DFT results

Crystal & Space group & System & Method & log₁₀ D$_{tr}$ of K (or upper bound) at 600 K for a vacancy fraction of 2% on its sublattice (universal-potential MD) [cm²/s] & log₁₀ of the MD-simulated 600 K K ionic conductivity σ (K vacancy fraction 2%, universal MLIP, may be an upper limit) [S/cm] & K diffusion activation energy E$_a$ (2% of K sites vacant, MD with a universal MLIP) [eV] \\
\hline
K$_2$AgRhF$_6$ & Cc & element: K, temperature: 600, vacancies: 2 & PET-MAD, by classical dynamics & -6.54 & -1.78 & 0.28 \\